DFT results

Within r2SCAN+D3(BJ), a (110)-oriented tetragonal SrCaSbI surface in P4/mmm (6.6 Å film) is found to have an E_vac − E_CBM of 2.8 eV.

Within TPSS, filled skutterudite LaOs4P12 in Im-3 (remark: doubtful) is found to have a mean density of states in a window of roughly ±0.4 eV centred on EF of 0.233 states/eV per atom.

a (110)-oriented NaCl-type stannous telluride surface (9.0 Å film) was studied in PET-MAD-S 1.6 (machine-learned potential), where its surface energy γ equals 0.2 J m⁻².

Au substituting for Ni in CoNiSi4 in R-3m (1 in 4) was studied in optB88-vdW (remark: doubtful: it includes the strain energy of another functional's geometry), where its substitutional energy equals 2.3 eV.

a (11-20)-oriented trigonal Ga3AsSb2 surface in P3m1 (4.2 Å film) was studied in DFT (PBEsol), where its surface energy γ equals 0.5 J m⁻².

The P_{N} defect in w-aluminium nitride (1 in 18) was studied in DFT (PBE), where its a equals 3.169 Å, its unit cell dimension c equals 5.091 Å, its average distance from the impurity site to the 4 nearest atoms equals 2.212 Å and its atomic volume change ΔΩ/Ω0 equals 4.140 %.

The V_{Si}[0] defect (site 5 of 5) in rhombohedral ordered Ge0.375Si0.625 in R3m (32-atom cell, Si-rich) was studied in PET-OMat-S (machine-learned potential), where its E_form equals 3.2 eV.

A (100) slab of orthorhombic AgCuS (copper silver sulfide) in Cmcm (3.9 Å film) was studied in MACE-MPA-0 (machine-learned potential), where its surface energy γ equals 0.1 J m⁻².

Within r2SCAN meta-GGA, trigonal ordered GaP0.5Sb0.5 in P3m1 is found to have a mean density of states in a window of roughly ±0.2 eV centred on EF of 0.025 states/eV per atom.

The (001) surface of NiSbS in P213 (8.8 Å film) was studied in MACE-MPA-0 (machine-learned potential), where its surface energy γ equals 0.5 J m⁻².

triclinic Ga2Al4P2SbAs3 in P1 was studied in MACE-MPA-0+D3(BJ) (machine-learned potential), where its volume equals 23 Å³ per atom.

A film, in (001) orientation, of VNi2 (about 8 Å thick, with Pt for the outermost Ni) was studied in DFT (PBE), where its work function Φ equals 5.1 eV.

rhombohedral CdZn3S3Se in R3m was studied in WC, where its volume equals 21 Å³ per atom.

monoclinic In2AlGaMg2O8 in Pm was studied in PBE0@PBE, where its theoretical energy band gap equals 4.4 eV.

a (11-20)-oriented rhombohedral Y2ScGaN4 surface in R3m (6.6 Å film) was studied in DFT (PBEsol), where its ionization energy equals 3.4 eV.

The (010) surface of NiSi in Pmmn (9.8 Å film) was studied in PET-OMAD-S (machine-learned potential), where its surface energy γ equals 1.9 J m⁻².